First-principles data

| formula | symmetry | case | method | remark | phonon thermal conductivity at 300 K with the defect's mass mismatch but unchanged force constants [W/(m K)] |
|---|---|---|---|---|---|
| 4H-SiC | P6$_{3}$mc, #186 | gold replacing carbon (Au$_{\mathrm{C}}$), 4H phase, 1×10²⁰ cm⁻³ defects on C h sites, charge state +1, without free-carrier scattering, orientationally averaged | HSE06 (partly with r²SCAN force constants) + T-matrix and Boltzmann transport | the same calculation in r2SCAN missed its lab check on dopants that give free carriers; from a small supercell, whose images affect the defect strongly | 135 |